DFT results

With r²SCAN, we obtain for PdSe (palladium(II) selenide) (P42/mmc, No. 131) a sunlight absorbed by an opaque piece of 55 %, a daylight through a 10 nm film of 26 %, a width of hyperbolic range of 0.00 eV and a mean interband ε2 from 800 to 2500 nm of 6.3.